rev-vdW-DF2 gives ZrCl4 on unpassivated NiSi(010) in Pnma notation (short axis = b) (molecular adsorption, coverage 0.89 nm⁻²) (remark: may include a relaxation of the slab itself; the thin slab distorts; the surface is metastable, as it has a lower form; a bond of the surface opens) a shortest adsorbate–surface Zr–Ni distance of 2.88 angstrom.